According to r²SCAN, molybdenum-site zinc in C1 Ga2 Mo2 [#194] (1 in 16) (remark: doubtful) has a substitution energy of 1.50 eV.
At the r2SCAN+SOC level, zirconium-site lead (site 1 of 3) in Hf1 N6 Zr5 [#187] (1 in 20) shows a substitution energy of 7.31 eV.